Simulation summary

compound, symmetry, functional, average electron effective mass [m_e]
triclinic Ba2ZnB6O12, P-1, r2SCAN meta-GGA, 0.68
rhombohedral Sc6RhO12, R-3, r2SCAN meta-GGA, 12.00
monoclinic RbLiZnCl4, P2_1/m, r2SCAN+rVV10, 0.48
monoclinic Nb2FeRuAs2, Pm, r2SCAN meta-GGA, 0.33
AgSiBO4, I-4, r2SCAN meta-GGA, 0.52
triclinic C12H44Cl12In2N6O4, P-1, r2SCAN+rVV10, 1.50
tetragonal KCeTe4, P4/nbm, r2SCAN+rVV10, 1.60
triclinic C11H24BrNO2, P-1, r2SCAN+rVV10, 10.00
CsAcSnS4, P21/m, r2SCAN+rVV10, 0.83
orthorhombic ordered K0.75Na0.25Te, Immm, r2SCAN+rVV10, 0.26
CuMn5(PO4)4, P21, r2SCAN+U, 3.70
triclinic C14H12O8S, P-1, r2SCAN+rVV10, 3.40
orthorhombic KNaAuSb, Amm2, r2SCAN+rVV10, 0.24
triclinic C6H3B3F9K3, P-1, r2SCAN+rVV10, 19.00
tetragonal CsK2OsO4, I-4m2, r2SCAN meta-GGA, 12.00
rhombohedral Nd4Si3S12, R3c, r2SCAN meta-GGA, 1.80